DFT results

rev-vdW-DF2 run on MoO(OH) adsorbed on the Mo (111) facet (remark: this method missed its lab check) finished: formation energy E_f with respect to solid molybdenum and gaseous H2O and H2 = -2.96 eV
rev-vdW-DF2 run on CH3C(CH)CC(CH2)CH3 adsorbed on Ru(10-11) (remark: this method missed its lab check) finished: energy of formation from CH4(g) and H2(g) = 4.13 eV
HSE06 (relaxed in HSE06) run on N_O defect in amorphous InGaZnO4 with a low mass density of 4.75 g cm⁻³, n-type limit (E_F at the CBM), chemical potentials set by ½N2 and ½O2, original first shell of the O site: Ga at 1.82 Å, In at 2.06 and 2.11 Å (remark: a learned potential made the glass; not checked against measurements, and a related check on crystals missed; one site in one model) finished: defect formation energy, q = +1 = 5.74 eV, defect formation energy, q = 0 = 4.80 eV, defect formation energy, q = -1 = 4.34 eV
r²SCAN+rVV10//rev-vdW-DF2 run on SiSiSi adsorbed on the Rh (211) facet (remark: the same calculation in rev-vdW-DF2 missed its lab check; an adsorbate's atoms are at most weakly bonded to each other; the slab's lower magnetic state isn't used) finished: energy of formation from SiH4(g) and H2(g) = -7.27 eV